Compound	Symmetry	Case	Functional	Remark	Result
wurtzite aluminium nitride	P63mc, #186	defect pair of Li incorporated on the Al sublattice and S incorporated on the N sublattice, charge +2, spin 3/2, about C3v symmetry, nucleus: Al with 3 N at 1.85 to 1.86 Å and 1 S at 2.27 Å, 3.21 Å from the atom with the most spin, mean of 3 alike	DD-PBE0 on HSE06 geometries	the ground state is unsure	²⁷Al quadrupolar coupling constant 13.3 MHz; ∫(ρ↑ − ρ↓) dV over the atom's Voronoi cell 0.010 electrons
α-Al2O3	R-3c	Ca on Al's site next to Hf on Al's site, charge -1, spin 1/2, about C3 symmetry, nucleus: Al with 6 O at 1.85 to 1.98 Å, 5.12 Å from the atom with the most spin, mean of 3 alike	HSE06	-	²⁷Al quadrupolar coupling constant 2.30 MHz; quadrupole asymmetry parameter 0.10; ∫(ρ↑ − ρ↓) dV over the atom's Voronoi cell 0.001 electrons